When magnesium-doped tetragonal HfO2 (space group P42/nmc) with Mg on 3.12% of its cation sites and compensating vacancies on 1.56% of its O sites (clamped to the polar phase's (001) plane at -1% biaxial strain, in its own lowest orientation, one quasi-random Hf31MgO63 cell) is calculated with HSE06 on r2SCAN+rVV10 geometries (remark: not checked against measurements; the tetragonal cell is distorted, and is tetragonal only on average), the E_HOMO − E_HOMO(polar Pca2_1 film), anion-aligned is -0.10 eV and the anion-aligned conduction band edge, with the polar Pca21 film's conduction band edge as zero is 0.52 eV.

We ran HSE06 on r2SCAN+rVV10 geometries on ZrO2 + 6.25 at.% Sc (cation basis), orthorhombic Pbca, antipolar, with 1.56% of O sites empty to balance the dopant charge (clamped to the polar phase's (001) plane at +3% biaxial strain, in its own lowest orientation, one quasi-random Zr30Sc2O63 cell) (remark: not checked against measurements) and found that its E_HOMO − E_HOMO(polar Pca2_1 film), anion-aligned is -0.04 eV and its anion-aligned conduction band edge, with the polar Pca21 film's conduction band edge as zero is 0.01 eV.

When tetragonal (P42/nmc) HfO2 (clamped to the polar phase's (111) plane at -3% biaxial strain, in its own lowest orientation) is calculated with HSE06 on r2SCAN+rVV10 geometries (remark: not checked against measurements; the tetragonal cell is distorted, and is tetragonal only on average), the E_HOMO − E_HOMO(polar Pca2_1 film), anion-aligned is -0.28 eV and the anion-aligned conduction band edge, with the polar Pca21 film's conduction band edge as zero is 0.24 eV.

We ran HSE06 on r2SCAN+rVV10 geometries on titanium-doped HfO2 in the polar Pca2_1 phase, Ti on 6.25% of cation sites (clamped to the polar phase's (001) plane at -1% biaxial strain, in its own lowest orientation, one quasi-random Hf30Ti2O64 cell) (remark: not checked against measurements) and found that its E_HOMO − E_HOMO(polar Pca2_1 film), anion-aligned is 0.00 eV and its anion-aligned conduction band edge, with the polar Pca21 film's conduction band edge as zero is 0.00 eV.

We ran HSE06 on r2SCAN+rVV10 geometries on ZrO2 + 6.25 at.% Al (cation basis), orthorhombic Pbca, antipolar, with 1.56% of O sites empty to balance the dopant charge (clamped to the polar phase's (001) plane at 0% biaxial strain, in its own lowest orientation, one quasi-random Zr30Al2O63 cell) (remark: not checked against measurements) and found that its E_HOMO − E_HOMO(polar Pca2_1 film), anion-aligned is -0.02 eV and its anion-aligned conduction band edge, with the polar Pca21 film's conduction band edge as zero is 0.09 eV.

We ran HSE06 on r2SCAN+rVV10 geometries on antipolar orthorhombic (Pbca) Hf0.5Zr0.5O2 with Ca on 3.12% of the cation sites and compensating vacancies on 1.56% of the O sites (clamped to the polar phase's (001) plane at -2% biaxial strain, in its own lowest orientation, one quasi-random Zr16Hf15CaO63 cell) (remark: not checked against measurements) and found that its E_HOMO − E_HOMO(polar Pca2_1 film), anion-aligned is -0.15 eV and its anion-aligned conduction band edge, with the polar Pca21 film's conduction band edge as zero is 0.16 eV.

We ran HSE06 on r2SCAN+rVV10 geometries on tetragonal (P42/nmc) HfO2 with Sc on 6.25% of the cation sites and compensating vacancies on 1.56% of the O sites (clamped to the polar phase's (001) plane at -3% biaxial strain, in its own lowest orientation, one quasi-random Hf30Sc2O63 cell) (remark: not checked against measurements) and found that its E_HOMO − E_HOMO(polar Pca2_1 film), anion-aligned is -0.08 eV and its anion-aligned conduction band edge, with the polar Pca21 film's conduction band edge as zero is 0.60 eV.

We ran HSE06 on r2SCAN+rVV10 geometries on magnesium-doped tetragonal ZrO2 (space group P42/nmc) with Mg on 3.12% of its cation sites and compensating vacancies on 1.56% of its O sites (clamped to the polar phase's (001) plane at -1% biaxial strain, in its own lowest orientation, one quasi-random Zr31MgO63 cell) (remark: not checked against measurements) and found that its E_HOMO − E_HOMO(polar Pca2_1 film), anion-aligned is -0.10 eV and its anion-aligned conduction band edge, with the polar Pca21 film's conduction band edge as zero is 0.37 eV.